DFT results

With r²SCAN, we obtain for a vacant Ga site with added H near the interface between amorphous HfO2 and the amorphous InGaZnO4 beneath it (1.0 Å into the a-InGaZnO4 from interface 1) (remark: one site in one model; includes a wider rearrangement of the stack; the defect moves or rebonds away from this site; not checked against measurements) a binding energy of H relative to interstitial H at 5.8 Å into the amorphous InGaZnO4, positive for bound, E_F at the a-InGaZnO4 CBM of 0.72 eV.